DFT results

[PBEsol ΔSCF on r2SCAN+rVV10 geometries] SiO2 (amorphous, 4.1 surface OH per nm²), C atom (in a molecule with no bond to the surface; bonded to 2 H and 2 C; 1.3 Å below the adsorbate-free surface's top heavy atom) of intact adsorbed BuSH, surface concentration Γ = 0.69 nm⁻² (remark: its lab check passed, but had no case like this; one small patch, and a learned potential made the glass; the surface is metastable, as it has a lower form): C 1s XPS binding energy referred to the vacuum level of the surface before adsorption and calibrated to a single measured peak = 289.86 eV